{"compound": "Ce substituting for Hf at the 180° domain wall on (010) in ferroelectric orthorhombic (Pca2_1) Hf0.5Zr0.5O2", "system": "tetragonal pattern preserved, polar layers aligned, layered cation ordering alternating along c, charge state 0, defect at (0, 0, 0) in the nonpolar parent cell, one defect per 53 Å² of wall area, wall motion with O remaining inside its cation tetrahedron", "method": "PBEsol on r2SCAN+rVV10 geometries", "remark": "not checked against measurements", "total barrier to moving the same area of domain wall with no defect present [eV]": 0.127}
{"compound": "proton bound to oxygen at the 180-degree domain wall on (110) in polar orthorhombic (Pca21) Hf0.5Zr0.5O2", "system": "tetragonal pattern reversed, polar layers in registry, cation order in alternating planes along c, q = +1, defect at (0.25, 0.75, 0.25) in fractional coordinates of the non-polar parent cell, CN = 3 O site, 74 Å² of wall per defect, O goes through the cation plane during motion", "method": "LDA on r2SCAN+rVV10 geometries", "remark": "not checked against measurements; depends on the cell's width", "total barrier to moving the same area of domain wall with no defect present [eV]": 0.257}